r2SCAN+rVV10 gives a loss peak (mostly the O-H stretch of OH bonded to Zr; the higher in wavenumber of 2 such) in the infrared difference spectrum (after less before, reacting groups only, field normal to the surface, 20 cm-1 line width) of the step Zr-O-H* + HfCl4 → Zr-O-HfCl3* + HCl (earlier: ZrCl4 binds at O-H and loses Cl as HCl, then H2O replaces the grafted group's Cl with OH, releasing HCl (three times)) on OH-terminated α-cristobalite SiO2(101) with 4.9 single Si-OH groups per nm² (computational cell 1.6 nm² in area) (remark: such values missed their lab check in r2SCAN+rVV10; the product may have lower forms) a wave number (harmonic) of 3917 cm^-1.